First-principles data

formula & space group & theory & remark & nearest Br–Zr separation [Å] \\
\hline
zirconium tetrabromide & P2/c & rev-vdW-DF2 & has imaginary modes & 2.487 \\